{"formula": "intermetallic NbIrCo4", "sg": "F-43m", "xc": "HSE12", "remark": "doubtful: the run may have ended in a false, metastable or unconverged electronic or spin state", "electronic density of states near the Fermi level (within about 0.4 eV) [states/eV per atom]": 0.422, "near-EF spin polarization [%]": -54.52, "largest atomic spin magnetic moment [μB]": 2.118}
{"formula": "intermetallic Mo2RhPt", "sg": "P4/mmm", "case": "neutral Pt-on-Rh antisite defect (PtRh), 32-atom cell, from the pure elements", "xc": "r2SCAN", "formation enthalpy [eV]": -0.1}